According to r2SCAN, Cl1 Cu1 Er1 O6 Te2 (P2_1/c, no. 14) has an electron density of states mass of 18 m_e, an effective density of conduction states at 300 K of 1.9e+21 per cm³, a distance to the next conduction band of its spin of 0.00 eV, a hole mass of 29 m_e, a hole density of states mass of 15 m_e and an effective density of valence states at 300 K of 1.5e+21 per cm³. At the r²SCAN+rVV10 level, AuC3NH5Cl (P2_1/m, no. 11) shows an electron density of states mass of 5.0 m_e, an effective density of conduction states at 300 K of 2.8e+20 per cm³, a distance to the next conduction band of 0.36 eV, a hole mass of 2.9 m_e, a hole density of states mass of 4.6 m_e and an effective density of valence states at 300 K of 2.4e+20 per cm³. According to r²SCAN+U, Bi2 Ni1 O6 Ru1 (P2_1/c, no. 14) has an electron density of states mass of 8.7 m_e, an effective density of conduction states at 300 K of 6.4e+20 per cm³, a distance to the next conduction band of its spin of 0.01 eV, a hole mass of 20 m_e, a hole density of states mass of 18 m_e and an effective density of valence states at 300 K of 2e+21 per cm³. According to r²SCAN+rVV10, C18H14N2O4S (P-1, no. 2) has an electron density of states mass of 4.6 m_e, an effective density of conduction states at 300 K of 2.5e+20 per cm³, a distance to the next conduction band of 0.00 eV, a hole mass of 7.3 m_e, a hole density of states mass of 9.5 m_e and an effective density of valence states at 300 K of 7.4e+20 per cm³. At the r²SCAN+U level, Mn1 O8 Ta2 Zn1 (C2, no. 5) shows an electron density of states mass of 7.9 m_e, an effective density of conduction states at 300 K of 5.6e+20 per cm³, a distance to the next conduction band of its spin of 0.02 eV, a distance to the conduction bottom of the other spin of 1.00 eV, a hole mass of 5.7 m_e and a hole density of states mass of 5.1 m_e. At the r2SCAN level, K2NiH6 (Fm-3m) shows an electron density of states mass of 1.6 m_e, an effective density of conduction states at 300 K of 4.9e+19 per cm³, a distance to the next conduction band of 2.10 eV and a distance to the next valence band of 0.00 eV. At the r2SCAN level, Cr2 O8 Rh1 Tl1 (P-3m1, no. 164) shows an electron density of states mass of 9.4 m_e, an effective density of conduction states at 300 K of 7.2e+20 per cm³, a distance to the next conduction band of 0.14 eV, a hole mass of 1.9 m_e, a hole density of states mass of 7.6 m_e and an effective density of valence states at 300 K of 5.2e+20 per cm³. According to r²SCAN+rVV10, C14H18N12O8Zn (P-1, no. 2) has an electron density of states mass of 7.1 m_e, an effective density of conduction states at 300 K of 4.7e+20 per cm³, a distance to the next conduction band of 0.21 eV, a hole mass of 6.1 m_e, a hole density of states mass of 8.2 m_e and an effective density of valence states at 300 K of 5.9e+20 per cm³. According to r²SCAN+rVV10, Ge1 Hg1 Se4 Tl2 (I-42m, no. 121) has an electron density of states mass of 0.65 m_e, an effective density of conduction states at 300 K of 1.3e+19 per cm³, a distance to the next conduction band of 0.83 eV, a hole mass of 0.62 m_e, a hole density of states mass of 0.77 m_e and an effective density of valence states at 300 K of 1.7e+19 per cm³. At the r2SCAN level, Cs2 F6 Tl1 Yb1 (Fm-3m, no. 225) shows an electron density of states mass of 17 m_e, an effective density of conduction states at 300 K of 1.8e+21 per cm³, a distance to the next conduction band of its spin of 3.92 eV, a distance to the conduction bottom of the other spin of 3.94 eV, a hole mass of 2.6 m_e and a hole density of states mass of 2.9 m_e. At the r²SCAN+rVV10 level, ordered Cd0.75Zn0.25Te (I-42m, no. 121) shows an electron density of states mass of 0.099 m_e, an effective density of conduction states at 300 K of 7.8e+17 per cm³, a distance to the next conduction band of 1.39 eV, a hole mass of 0.57 m_e, a hole density of states mass of 1.4 m_e and an effective density of valence states at 300 K of 4.3e+19 per cm³. At the r²SCAN+U level, C2 Na2 Ni1 O6 (R-3, no. 148) shows an electron density of states mass of 5.4 m_e, an effective density of conduction states at 300 K of 3.1e+20 per cm³, a distance to the next conduction band of its spin of 0.19 eV, a hole mass of 4.5 m_e, a hole density of states mass of 5.1 m_e and an effective density of valence states at 300 K of 2.9e+20 per cm³.